Relaxed structures from a DFT study of these cases:
- the reaction Sn(NH2)* + F* + NH3(g) → Sn(NH2)2* + HF(g) at a top Sn atom (originally bonded to 5 O and 1 F) on fluorinated rutile SnO2(110), with 9.3 F per nm²
- the reaction Sn(NH2)2* + 2 F* → Sn vacancy + SnF2(NH2)2(g) at a top Sn atom (originally bonded to 5 O and 1 F) on fluorinated rutile SnO2(110), with 9.3 F per nm²
- the reaction Sn* + 4 F* → Sn vacancy + SnF4(g) at a top Sn atom (originally bonded to 5 O and 1 F) on fluorinated rutile SnO2(110), with 9.3 F per nm²
- the reaction Sn* + 4 F* + 2 NH3(g) → Sn vacancy + SnF2(NH2)2(g) + 2 HF(g) at a top Sn atom (originally bonded to 5 O and 1 F) on fluorinated rutile SnO2(110), with 9.3 F per nm²
- a top Sn atom (originally bonded to 5 O and 1 F) carrying 1 NH2 (the surface has 1 F fewer) on fluorinated rutile SnO2(110), with 9.3 F per nm²
- a top Sn atom (originally bonded to 5 O and 1 F) carrying 2 NH2 (the surface has 2 F fewer) on fluorinated rutile SnO2(110), with 9.3 F per nm²

They can include metastable forms and reference structures, such as a clean host or a free molecule. Learned potentials proposed many of the starting structures, and made any amorphous part.

A slab (F22H4N2O84Sn48), relaxed in r2SCAN+rVV10 with the first 78 atoms held:
160
Lattice="11.7086 0 0 4.0184 10.9974 0 0 0 35" pbc="T T F"
F 2.622 1.834 6.001
F 5.241 3.667 6.001
F 7.865 5.499 6.001
F 10.487 7.33 6.001
F 13.108 9.16 6
F 4.019 10.996 6
F 7.162 0.92 6.77
F 9.783 2.751 6.77
F 12.404 4.586 6.769
F 3.317 6.419 6.77
F 5.939 8.251 6.77
F 8.559 10.085 6.769
Sn 11.705 0.003 7.896
Sn 2.618 1.837 7.897
Sn 5.239 3.67 7.898
Sn 7.86 5.502 7.898
Sn 10.481 7.336 7.897
Sn 13.102 9.168 7.897
O 9.626 0.187 8.003
O 4.697 1.655 8.011
O 12.247 2.02 8.004
O 7.318 3.487 8.01
O 3.159 3.853 8.006
O 9.939 5.321 8.011
O 5.781 5.686 8.006
O 12.56 7.154 8.012
O 8.402 7.519 8.005
O 3.473 8.987 8.01
O 11.023 9.352 8.005
O 6.094 10.82 8.011
Sn 5.851 0.004 8.1
Sn 8.472 1.837 8.101
Sn 11.093 3.67 8.098
Sn 13.714 5.503 8.1
Sn 4.627 7.336 8.1
Sn 7.248 9.169 8.099
O 7.161 0.921 9.353
O 9.782 2.755 9.352
O 12.402 4.587 9.352
O 3.316 6.42 9.352
O 5.937 8.254 9.352
O 8.558 10.087 9.352
O 11.704 0.006 9.982
O 2.617 1.838 9.983
O 5.239 3.671 9.983
O 7.86 5.503 9.983
O 10.481 7.336 9.983
O 13.102 9.17 9.983
Sn 1.308 0.92 11.277
Sn 3.929 2.753 11.277
Sn 6.55 4.586 11.278
Sn 9.171 6.419 11.278
Sn 11.792 8.252 11.277
Sn 14.413 10.085 11.277
O 9.217 0.772 11.363
Sn 7.162 0.921 11.416
O 5.106 1.071 11.364
O 11.839 2.604 11.364
Sn 9.783 2.753 11.415
O 7.727 2.903 11.363
O 2.751 4.437 11.364
Sn 12.404 4.586 11.414
O 10.348 4.736 11.364
O 5.373 6.27 11.362
Sn 3.317 6.42 11.415
O 12.969 6.569 11.362
O 7.994 8.103 11.363
Sn 5.938 8.252 11.415
O 3.882 8.402 11.363
O 10.614 9.936 11.362
Sn 8.559 10.085 11.415
O 6.503 10.235 11.362
O 11.706 0.004 12.594
O 2.618 1.837 12.595
O 5.239 3.671 12.595
O 7.86 5.504 12.595
O 10.482 7.336 12.595
O 13.102 9.169 12.594
O 9.772 2.775 13.448
O 12.408 4.577 13.449
O 5.942 8.237 13.447
O 8.558 10.097 13.448
O 7.148 0.933 13.466
O 3.325 6.406 13.452
Sn 2.606 1.829 14.624
Sn 5.231 3.671 14.627
Sn 7.867 5.514 14.627
Sn 13.109 9.169 14.637
O 9.641 0.175 14.684
O 4.671 1.683 14.703
Sn 8.463 1.856 14.749
O 12.254 1.974 14.682
O 7.29 3.529 14.694
O 3.178 3.81 14.688
O 9.925 5.361 14.706
O 5.809 5.647 14.69
O 12.543 7.182 14.659
Sn 10.497 7.347 14.651
O 8.441 7.491 14.682
O 3.46 9.011 14.655
Sn 7.247 9.165 14.747
O 11.048 9.333 14.662
O 6.065 10.845 14.681
Sn 15.716 10.99 14.652
Sn 5.851 0 14.783
Sn 11.096 3.669 14.763
Sn 13.712 5.503 14.769
Sn 4.628 7.329 14.773
O 8.543 10.079 16.048
O 7.17 0.942 16.117
O 9.774 2.749 16.059
O 12.408 4.564 16.056
O 3.329 6.393 16.063
O 5.971 8.221 16.053
O 2.547 1.854 16.677
O 5.23 3.651 16.691
O 7.878 5.526 16.686
O 10.529 7.403 16.724
O 13.124 9.212 16.655
O 4.006 10.926 16.724
H 8.878 0.444 17.305
Sn 1.275 0.897 17.939
Sn 3.841 2.799 17.91
Sn 6.549 4.609 17.917
Sn 9.214 6.443 17.923
O 4.885 1.11 17.999
O 7.686 2.965 18.024
O 10.33 4.783 18.02
O 12.945 6.577 17.99
O 3.963 8.333 17.99
Sn 11.851 8.341 18.041
O 10.575 9.988 18.007
O 6.478 10.238 18.038
O 11.854 2.583 18.068
Sn 9.794 2.809 18.136
O 2.748 4.42 18.057
Sn 12.394 4.607 18.143
O 5.393 6.202 18.055
O 8.032 8.056 18.053
Sn 5.98 8.2 18.139
Sn 14.489 9.903 18.078
Sn 8.522 10.046 18.124
N 9.379 0.731 18.154
Sn 6.861 1.067 18.193
Sn 3.292 6.411 18.16
H 8.886 0.518 19.063
F 5.247 3.598 19.246
F 7.888 5.508 19.248
F 2.564 1.852 19.263
F 10.462 7.35 19.29
O 13.152 9.118 19.299
F 4.132 10.933 19.335
F 9.64 2.827 20.047
F 12.357 4.592 20.045
F 6.004 8.23 20.041
F 8.656 10.192 20.033
N 7.394 0.853 20.121
F 3.363 6.363 20.057
H 6.737 0.263 20.625
H 7.534 1.73 20.612

A slab (F22H4N2O84Sn48), relaxed in r2SCAN+rVV10 with the first 78 atoms held:
160
Lattice="11.7086 0 0 4.0184 10.9974 0 0 0 35" pbc="T T F"
F 2.622 1.834 6.001
F 5.241 3.667 6.001
F 7.865 5.499 6.001
F 10.487 7.33 6.001
F 13.108 9.16 6
F 4.019 10.996 6
F 7.162 0.92 6.77
F 9.783 2.751 6.77
F 12.404 4.586 6.769
F 3.317 6.419 6.77
F 5.939 8.251 6.77
F 8.559 10.085 6.769
Sn 11.705 0.003 7.896
Sn 2.618 1.837 7.897
Sn 5.239 3.67 7.898
Sn 7.86 5.502 7.898
Sn 10.481 7.336 7.897
Sn 13.102 9.168 7.897
O 9.626 0.187 8.003
O 4.697 1.655 8.011
O 12.247 2.02 8.004
O 7.318 3.487 8.01
O 3.159 3.853 8.006
O 9.939 5.321 8.011
O 5.781 5.686 8.006
O 12.56 7.154 8.012
O 8.402 7.519 8.005
O 3.473 8.987 8.01
O 11.023 9.352 8.005
O 6.094 10.82 8.011
Sn 5.851 0.004 8.1
Sn 8.472 1.837 8.101
Sn 11.093 3.67 8.098
Sn 13.714 5.503 8.1
Sn 4.627 7.336 8.1
Sn 7.248 9.169 8.099
O 7.161 0.921 9.353
O 9.782 2.755 9.352
O 12.402 4.587 9.352
O 3.316 6.42 9.352
O 5.937 8.254 9.352
O 8.558 10.087 9.352
O 11.704 0.006 9.982
O 2.617 1.838 9.983
O 5.239 3.671 9.983
O 7.86 5.503 9.983
O 10.481 7.336 9.983
O 13.102 9.17 9.983
Sn 1.308 0.92 11.277
Sn 3.929 2.753 11.277
Sn 6.55 4.586 11.278
Sn 9.171 6.419 11.278
Sn 11.792 8.252 11.277
Sn 14.413 10.085 11.277
O 9.217 0.772 11.363
Sn 7.162 0.921 11.416
O 5.106 1.071 11.364
O 11.839 2.604 11.364
Sn 9.783 2.753 11.415
O 7.727 2.903 11.363
O 2.751 4.437 11.364
Sn 12.404 4.586 11.414
O 10.348 4.736 11.364
O 5.373 6.27 11.362
Sn 3.317 6.42 11.415
O 12.969 6.569 11.362
O 7.994 8.103 11.363
Sn 5.938 8.252 11.415
O 3.882 8.402 11.363
O 10.614 9.936 11.362
Sn 8.559 10.085 11.415
O 6.503 10.235 11.362
O 11.706 0.004 12.594
O 2.618 1.837 12.595
O 5.239 3.671 12.595
O 7.86 5.504 12.595
O 10.482 7.336 12.595
O 13.102 9.169 12.594
O 9.771 2.772 13.449
O 12.409 4.576 13.449
O 5.943 8.238 13.447
O 8.561 10.097 13.45
O 7.148 0.93 13.467
O 3.324 6.407 13.452
Sn 2.608 1.829 14.624
Sn 5.231 3.671 14.628
Sn 7.867 5.513 14.628
Sn 13.108 9.167 14.633
Sn 15.717 10.99 14.647
O 9.642 0.172 14.691
O 4.671 1.683 14.703
O 12.255 1.975 14.682
O 7.29 3.529 14.693
O 3.177 3.811 14.687
O 9.925 5.361 14.707
O 5.809 5.648 14.689
O 12.542 7.18 14.656
Sn 10.496 7.348 14.652
O 8.441 7.49 14.684
O 3.46 9.011 14.657
Sn 7.249 9.166 14.746
O 11.048 9.332 14.666
O 6.067 10.846 14.678
Sn 5.854 0.002 14.791
Sn 8.459 1.854 14.752
Sn 11.096 3.669 14.759
Sn 13.712 5.502 14.769
Sn 4.629 7.328 14.772
O 8.546 10.073 16.049
O 7.172 0.94 16.128
O 9.775 2.753 16.056
O 12.401 4.572 16.059
O 3.327 6.393 16.063
O 5.97 8.223 16.051
O 2.548 1.856 16.678
O 5.229 3.655 16.69
O 7.88 5.521 16.688
O 10.532 7.401 16.729
O 13.125 9.196 16.653
O 4.015 10.924 16.716
H 8.854 0.422 17.286
Sn 1.276 0.9 17.938
Sn 3.847 2.795 17.913
Sn 6.549 4.606 17.922
Sn 9.212 6.446 17.925
O 4.894 1.109 17.979
O 7.689 2.965 18.02
O 10.326 4.783 18.043
O 5.397 6.204 18.049
O 12.949 6.584 18.012
O 8.031 8.057 18.049
O 3.962 8.323 17.991
Sn 11.849 8.344 18.049
Sn 14.5 9.893 18.049
O 10.574 9.99 18.03
O 6.472 10.24 18.033
N 9.383 0.728 18.112
O 11.848 2.584 18.061
Sn 9.79 2.814 18.125
O 2.744 4.416 18.051
Sn 12.394 4.609 18.145
Sn 5.982 8.201 18.138
Sn 8.519 10.052 18.125
Sn 6.862 1.071 18.232
Sn 3.3 6.399 18.159
H 8.936 0.47 19.005
F 5.228 3.628 19.239
F 2.564 1.852 19.262
F 7.888 5.51 19.251
F 10.464 7.349 19.294
O 13.132 9.187 19.294
F 4.117 10.938 19.323
F 9.638 2.721 20.041
F 12.356 4.573 20.047
F 5.991 8.229 20.039
F 8.625 10.166 20.031
F 3.358 6.362 20.056
N 7.075 1.116 20.206
H 7.863 1.636 20.577
H 6.911 0.242 20.689
